one additional F atom incorporated in an amorphous Ti47N33O20 matrix, average over simulation cells, zero-point energy not included by RPBE on rescaled r²SCAN geometries (remark: not checked against measurements; a site's energy may be too low, if the glass itself settled; a most stable site has a host atom moved to another place, and a lower one may have been missed; the glass itself settled at a site, which makes this unsure; the glass itself settled at a saddle, which makes this unsure; a cell of the glass isn't fully settled; the settled glass's own saddles weren't calculated, which makes the barrier unsure; for H in metallic glasses such barriers are mostly above the measured ones; a learned potential made the glass) => diffusion activation energy 2.45 eV
NbSi2 [No. 180], Nb-site Zn, chemical potentials bounded by the elemental phases or spontaneous vacancy formation, competing compounds not considered by RPBE on r²SCAN geometries (remark: not checked against measurements) => defect formation energy of dissolved Zn, Nb-rich chemical potentials, bulk Zn reference 3.61 eV, defect formation energy of dissolved Zn, Si-rich chemical potentials, bulk Zn reference 2.04 eV
O vacancy in the interfacial region between an amorphous Al2O3 film and the SnO(001) substrate, interface 2, 3.8 Å into a-Al2O3, site CN = 3 (Al), ε_F at VBM of SnO, μ set by the O2 molecule by HSE06+D3(BJ) (remark: one site in one model; not checked against measurements) => formation energy, charge state +1 7.09 eV, formation energy, charge state 0 6.77 eV
interstitial H near the interface of amorphous Al2O3 on bixbyite In2O3(001), 0.6 Å into the amorphous Al2O3 from interface 2, bonded to 1 O at charge +1, bonded to 2 Al at charge -1 by DFT-HSE06 (remark: one site in one model; one charge is only metastable; this method missed its lab check) => +1/0 transition level above the VBM of bixbyite In2O3 5.87 eV, transition level below conduction band of bixbyite In2O3 (+1/0) -3.27 eV, E_t − E_v (+1/0), a-Al2O3 5.43 eV, E_C − E_t (+1/0, a-Al2O3) 0.01 eV